RPBE//rev-vdW-DF2 run on elementary step SiHBr2* → SiBr2* + H* on Si-terminated MoSi2(10-11) (hexagonal phase) (remark: the surface itself rearranges; a bond is so stretched that an adsorbate may be little more than its pieces; no saddle, as the path falls straight to the products; the top lies below the separated reactants or products) finished: Ea along the proposed path (from the adsorbed reactant) = -0.10 eV
r2SCAN run on wurtzite BeO, Hf_i diffusion, path: the lowest for long-range travel within one plane, charge +4 (remark: a rival form or path lies close; not checked against measurements) finished: activation energy for migration under hydrostatic strain, volume change -1.5% = 2.156 eV, activation energy for migration under hydrostatic strain, volume change +1.5% = 2.100 eV, Em at -2% biaxial (001) in-plane strain = 1.694 eV, Em at +2% biaxial (001) in-plane strain = 2.476 eV, Em under [100] uniaxial stress at -1% strain (most favourable orientation) = 2.003 eV, Em under [100] uniaxial stress at +1% strain (most favourable orientation) = 2.121 eV